According to r2SCAN on HSE06 geometries, the niobium-vacancy pair (Nb_Zr–Vac_O) in baddeleyite (zirconia) (charge -1, spin 1, on the O site with 4 Zr at a mean 2.21 Å, about C1 symmetry, nucleus: Zr with 6 O at 2.08 to 2.20 Å, 3.31 Å from the atom with the most spin) (remark: hardly checked against measurements for such a metal; the isotropic part lacks core polarization; in a test radical the isotropic part was over 25% off the all-electron value) has a ⁹¹Zr dipolar hyperfine term T (A∥ = a_iso + 2T) of 1.57 MHz.

At the PBEsol on HSE06 geometries level, an oxygen–silicon divacancy (Vac_O–Vac_Si) in zircon-type ZrSiO₄ (charge -1, spin 1/2, about C1 symmetry, nucleus: Zr with 8 O at 2.07 to 2.28 Å, 2.07 Å from the atom with the most spin) (remark: this charge is never the stable one; the isotropic part lacks core polarization) shows a ⁹¹Zr dipolar hyperfine term T (A∥ = a_iso + 2T) of -3.18 MHz.

According to PBEsol on HSE06 geometries, the carbon-lanthanum pair (C_O–La_Zr) in HZO [Pc, No. 7] (polar orthorhombic phase, Hf and Zr in alternate (001) planes, charge 0, spin 1/2, on the O site with 1 Hf and 2 Zr at a mean 2.11 Å, about C1 symmetry, nucleus: Zr with 7 O at 2.00 to 2.45 Å and 1 C at 2.18 Å, 2.18 Å from the atom with the most spin) (remark: the isotropic part lacks core polarization) has a ⁹¹Zr dipolar hyperfine term T (A∥ = a_iso + 2T) of -4.36 MHz.

At the PBEsol on HSE06 geometries level, the carbon-zirconium pair (C_O–Zr_Hf) in orthorhombic hafnium oxide [Pca2₁, No. 29] (charge -1, spin 1/2, on the O site with 4 Hf at a mean 2.18 Å, about C1 symmetry, nucleus: Zr with 6 O at 2.05 to 2.29 Å and 1 C at 2.19 Å, part of the defect, 2.19 Å from the atom with the most spin) (remark: this charge is never the stable one; the electron may be partly the host's own; the isotropic part lacks core polarization) shows a ⁹¹Zr dipolar hyperfine term T (A∥ = a_iso + 2T) of -8.31 MHz.